At the MACE-MPA-0 (machine-learned potential) level, Ta<sub>7</sub>Co<sub>6</sub> mu phase shows an energy of formation of -0.26 eV/atom. According to PBE+D3(BJ), Ge<sub>2</sub>S<sub>3</sub>Se (space group P3m1) has an energy of formation of -0.31 eV/atom. At the MACE-MPA-0+D3(BJ) (machine-learned potential) level, 4H-ZnS (space group P63mc) (started as P63mc (form 2)) shows an energy of formation of -0.87 eV/atom. Measurements on ZnS (sphalerite, F-43m) find a formation enthalpy of -205.98 kJ/mol, or -1.0674 eV/atom (298.15 K). At the vdW-DF-cx level, Ru<sub>2</sub>PtNiSi<sub>8</sub> (space group R3m) (remark: doubtful: it includes the strain energy of another functional's geometry) shows an energy of formation of -0.34 eV/atom. According to GGA-PBE, Zn<sub>6</sub>SeS<sub>2</sub>Te<sub>3</sub> (space group P31m) (remark: doubtful: it includes the strain energy of another functional's geometry) has an energy of formation of -0.55 eV/atom. At the PET-OMAD-S (machine-learned potential) level, CaSnPb<sub>2</sub> (space group P4/mmm) shows an energy of formation of -0.39 eV/atom. At the r2SCAN meta-GGA level, Ga<sub>2</sub>NSb (space group Cm) (remark: doubtful: it includes the strain energy of another functional's geometry) shows an energy of formation of -0.04 eV/atom. According to GGA-PBE, CaTiB<sub>4</sub>C<sub>4</sub> (space group P4/m) (remark: doubtful: it includes the strain energy of another functional's geometry) has an energy of formation of -0.24 eV/atom. According to optB88-vdW, Ti<sub>3</sub>CN<sub>2</sub> (space group C2/m) has an energy of formation of -1.72 eV/atom. At the GGA-PBEsol level, W3MoO12 (space group Pmm2) shows an energy of formation of -2.14 eV/atom. At the PET-OMAD-S (machine-learned potential) level, InAl<sub>5</sub>N<sub>3</sub>As<sub>3</sub> (space group P3m1) shows an energy of formation of -0.44 eV/atom. According to GGA-PBE, HgGaSeTe (space group C2) has an energy of formation of -0.19 eV/atom. At the r2SCAN+D3(BJ) level, InBSb<sub>2</sub> (space group R3m) (remark: doubtful: it includes the strain energy of another functional's geometry) shows an energy of formation of 0.38 eV/atom. At the GGA-PBE level, TaSb2PO10 (space group Amm2) (remark: doubtful: it includes the strain energy of another functional's geometry) shows an energy of formation of -1.48 eV/atom. According to PBE+U, MgMnVO<sub>4</sub> (space group Cmcm) has an energy of formation of -2.45 eV/atom. According to MACE-MPA-0 (machine-learned potential), Co<sub>2</sub>MoVP<sub>4</sub> (space group P-6m2) has an energy of formation of -0.63 eV/atom. At the r2SCAN meta-GGA level, germanium carbide (GeC) (space group P6<sub>3</sub>/mmc) (initialized in the P63/mmc phase) (remark: doubtful: it includes the strain energy of another functional's geometry) shows an energy of formation of 0.83 eV/atom. At the PBE+D3 level, Au<sub>2</sub>CuIn<sub>3</sub>Sn<sub>6</sub> (space group P3m1) (remark: doubtful: it includes the strain energy of another functional's geometry) shows an energy of formation of 0.00 eV/atom. At the MACE-MPA-0 (machine-learned potential) level, PtSnSe (space group P2<sub>1</sub>3) shows an energy of formation of -0.54 eV/atom. At the AM05 level, TaNbRu<sub>5</sub>Rh (space group Pmm2) shows an energy of formation of -0.22 eV/atom. At the GGA-PBE level, manganese gallium nitride (Mn<sub>3</sub>GaN) (space group Pm-3m) shows an energy of formation of -0.31 eV/atom. At the GGA-PBEsol level, TiTaNbN3 (space group C2/m) (remark: doubtful: it includes the strain energy of another functional's geometry) shows an energy of formation of -1.44 eV/atom. At the GGA-PBEsol level, MgCd<sub>5</sub>S<sub>3</sub>Se<sub>3</sub> (space group P3m1) shows an energy of formation of -0.70 eV/atom. At the PBE+U level, K<sub>3</sub>CrV<sub>2</sub>O<sub>8</sub> (space group P-3m1) shows an energy of formation of -2.39 eV/atom.